methylated a-SiO₂ (SiOCH model) with 2.8 Si-CH₃ and 1.4 OH per nm², reaction O-H* + Ru(cymene)(chd) → O-Ru(cymene)(chd·H)* (Ru(cymene)(chd) = (1,3-cyclohexadiene)(p-cymene)ruthenium) at a full inhibitor layer of acetic acid (bound by AcOH + OH* → C2H3O2* + H2O; 0.7 per nm²), 1.45 nm² cell, gas at 10 Pa
functional: transition-state theory on optB88-vdW//r²SCAN+rVV10
remark: not checked against measurements; from a constrained structure, not a true saddle; one patch of a glass that a learned potential made; the product can fall back, so it assumes a further step that takes 1 s; the slab may have a lower form; with estimated vibrations
log10 of the site-normalised net rate (s⁻¹) at 150 °C, parallel reactions not considered: -13.4
log10 of the site-normalised net rate (s⁻¹) at 250 °C, parallel reactions not considered: -11.9
log10 of the site-normalised net rate (s⁻¹) at 350 °C, parallel reactions not considered: -12.4